First-principles data

Formula	Space group	System	Functional	Remark	Result
PdHF₆	C2/m	-	r2SCAN+D3(BJ)	-	DOS near EF (about ±0.4 eV) 0.650 states/eV per atom
VPd4Ni3Ge4	P-4m2	Al substituting for Ni (site 3 of 3), 1 in 12	MGGAC	-	DOS near EF (about ±0.4 eV) 0.455 states/eV per atom; spin polarization P close to the Fermi level -12.06 %; max. atomic spin moment ms 1.981 Bohr magnetons
ScZnIn	P31m	silver at the zinc position (next to 3 In and 6 Sc), substitution level 1/9	r2SCAN	-	DOS near EF (about ±0.4 eV) 0.589 states/eV per atom
Sc2HfRh9	P4/mmm	Lu substituting for Sc, 1 in 8	r2SCAN	-	DOS near EF (about ±0.4 eV) 0.856 states/eV per atom
La₂Pd₅P₂	P4/mmm	-	SG4	-	DOS near EF (about ±0.4 eV) 0.318 states/eV per atom
Ti₂VSn₂S₁₀	C2/m	2D sheet, 2-layer-thick film	HSEsol	doubtful: this k-mesh is coarse for a metal	electron affinity χ 6.0 eV
In4NP3	P3m1	neutral P vacancy (site 3 of 3), 32-atom cell	HSE06	-	theoretical gap between the highest occupied and lowest unoccupied levels 0.000 eV
ZrTaRu	I4mm	(100) surface, 11.1 Å film	HSE06	doubtful: it includes the strain energy of another functional's geometry	surface energy σ 2.8 J/m²
Zr₂VCo₃	P6₃/mmc	-	AM05	doubtful: it includes the strain energy of another functional's geometry	formation energy from the elements -0.4 eV per atom
SiGe₃C₄	Cm	-	HSEsol	doubtful: it includes the strain energy of another functional's geometry	mixing energy relative to SiC and GeC in the P63mc structure 8.476 meV atom⁻¹
RuNi4	I4/m	(110) surface, 4.0 Å film	r2SCAN+rVV10	-	surface energy σ 3.1 J/m²
La₂GaN₃	C2/c	(001) surface, film 11.9 angstroms in thickness	r2SCAN+D3(BJ)-ATM+SOC	-	electron affinity χ 2.1 eV
CaMn₂C₂	Fddd	-	r2SCAN	-	net magnetization 0.4 μ_B/atom
Pd₂AgS₃	P3̄m1	tellurium at the sulfur position, substitution level 1/18	mBEEF	-	theoretical gap between the highest occupied and lowest unoccupied levels 0.140 eV
Sm₂CrMoO₈	I4̄m2	-	MACE-MPA-0 (machine-learned potential)	-	GH 34.10 GPa; Young's modulus (Voigt–Reuss–Hill average) 93.33 GPa; highest Γ-point phonon frequency of the simulation cell 926.0 cm-1; Poisson's ratio (Voigt–Reuss–Hill average) 0.369; speed of sound (longitudinal, polycrystalline) 5.611 km s⁻¹; transverse sound velocity vt of the polycrystalline aggregate 2.560 km s⁻¹
Hf₂GaN	R3̄m	(112̄0) surface, film 4.8 angstroms in thickness	PBEsol	-	DOS near EF (about ±0.2 eV) 0.512 states/eV per atom
Sc2Ir6B	Fm-3m	(111) surface, 9.2 Å film	r2SCAN+SOC	-	electron work function 5.1 eV
SrLa₂Ag₂Al₇	C2/m	neutral hydrogen interstitial, 36 atoms per supercell	OFR2	-	DOS near EF (about ±0.4 eV) 0.410 states/eV per atom
CaPdRhGe₂	I4̄m2	neutral rhodium-on-germanium antisite, 25 atoms per supercell	PBEsol	-	DOS near EF (about ±0.4 eV) 0.508 states/eV per atom
L12 MnPd₃	-	(111) surface, film 11.1 angstroms in thickness	PBEsol	-	surface energy σ 1.7 J/m²
Sc₄Ni₆SiGe	P3̄m1	-	PBEsol	-	theoretical band gap 0.0 eV
NiV2O6	Amm2	(010) surface, 10.7 Å film	mBEEF	-	electron affinity χ 6.6 eV
Mg₅Cd₃S₈	P4̄	copper at the cadmium position (site 1 of 2), substitution level 1/6	AK13	-	cell spin magnetic moment 0.996 Bohr magnetons; max. atomic spin moment ms 0.493 Bohr magnetons
NiBi₂F₈	-	hafnium at the bismuth position in a sheet, substitution level 1/6	PBEsol	not the ground state	cell spin magnetic moment 5 Bohr magnetons; max. atomic spin moment ms 1.469 Bohr magnetons